AlRh (Pm-3m), Cu impurity, chemical potentials bounded by the elemental phases or spontaneous vacancy formation, competing compounds not considered by RPBE on r2SCAN geometries (remark: the same calculation in r2SCAN missed its lab check) => activation energy for Al-vacancy-mediated diffusion at equilibrium under Rh-rich conditions, referenced to the most stable site 2.27 eV, Al-rich equilibrium activation enthalpy of diffusion via V_Al, with its most stable site as the zero of energy 4.69 eV
AlNi (Pm-3m), K impurity, chemical potentials bounded by the elemental phases or spontaneous vacancy formation, competing compounds not considered by optB86b-vdW on r2SCAN geometries (remark: the same calculation in r2SCAN missed its lab check) => activation energy for Al-vacancy-mediated diffusion at equilibrium under Ni-rich conditions, referenced to the most stable site 2.20 eV, Al-rich equilibrium activation enthalpy of diffusion via V_Al, with its most stable site as the zero of energy 3.39 eV
AuAl2 (Fm-3m), dissolved Y, rich limits set by the pure elements or spontaneous vacancies, ignoring other compounds by RPBE on r2SCAN geometries (remark: the same calculation in r2SCAN missed its lab check; may not be converged with the cell's size; this route is in doubt) => activation energy for Al-vacancy-mediated diffusion at equilibrium under Au-rich conditions, referenced to the most stable site 1.23 eV, Al-rich equilibrium activation enthalpy of diffusion via V_Al, with its most stable site as the zero of energy 1.86 eV
AlOs (Pm-3m), Rh impurity, chemical potentials bounded by the elemental phases or spontaneous vacancy formation, competing compounds not considered by PBEsol on r2SCAN geometries (remark: the same calculation in r2SCAN missed its lab check; this route is in doubt) => activation energy for Al-vacancy-mediated diffusion at equilibrium under Os-rich conditions, referenced to the most stable site 8.59 eV, Al-rich equilibrium activation enthalpy of diffusion via V_Al, with its most stable site as the zero of energy 10.70 eV
Al2Pt (Fm-3m), Ir impurity, chemical potentials bounded by the elemental phases or spontaneous vacancy formation, competing compounds not considered by r2SCAN (remark: this method missed its lab check) => activation energy for Al-vacancy-mediated diffusion at equilibrium under Pt-rich conditions, referenced to the most stable site 2.35 eV, Al-rich equilibrium activation enthalpy of diffusion via V_Al, with its most stable site as the zero of energy 7.84 eV
AlSc (Pm-3m), Co impurity, chemical potentials bounded by the elemental phases or spontaneous vacancy formation, competing compounds not considered by optB86b-vdW on r2SCAN geometries (remark: the same calculation in r2SCAN missed its lab check; this route is in doubt) => activation energy for Al-vacancy-mediated diffusion at equilibrium under Sc-rich conditions, referenced to the most stable site 2.81 eV, Al-rich equilibrium activation enthalpy of diffusion via V_Al, with its most stable site as the zero of energy 4.15 eV
Al3Ni2 (P-3m1), Co impurity, chemical potentials bounded by the elemental phases or spontaneous vacancy formation, competing compounds not considered by optB86b-vdW on r2SCAN geometries (remark: the same calculation in r2SCAN missed its lab check; this route is in doubt) => activation energy for Al-vacancy-mediated diffusion at equilibrium under Ni-rich conditions, referenced to the most stable site 3.34 eV, Al-rich equilibrium activation enthalpy of diffusion via V_Al, with its most stable site as the zero of energy 6.94 eV
Al3Ti (I4/mmm), Sb impurity, chemical potentials bounded by the elemental phases or spontaneous vacancy formation, competing compounds not considered by r2SCAN (remark: this method missed its lab check; this route is in doubt) => activation energy for Al-vacancy-mediated diffusion at equilibrium under Ti-rich conditions, referenced to the most stable site 2.65 eV, Al-rich equilibrium activation enthalpy of diffusion via V_Al, with its most stable site as the zero of energy 3.23 eV